trigonal Ta2N (P-31m, trigonal), Sb on the Ta site, 1 in 18 by mBEEF (remark: doubtful: it includes the strain energy of another functional's geometry) → substitution energy 4.11 eV
rhombohedral Cr3PtN (R-3m, rhombohedral), O on the N site, 1 in 7 by DFT (r2SCAN) (remark: doubtful) → substitution energy -5.34 eV
wurtzite GaAs (P6_3mc, hexagonal), Li on the Ga site, 1 in 18 by MACE-MPA-0 (machine-learned potential) → substitution energy 0.51 eV
orthorhombic MgLa2Zn4In3 (C222, orthorhombic), Au on the In site (4-fold site), 1 in 9 by r²SCAN+SOC → substitution energy 0.01 eV